Calculated properties

[PBE0@PBE] MoTe2, sheet: calculated Eg = 2.18 eV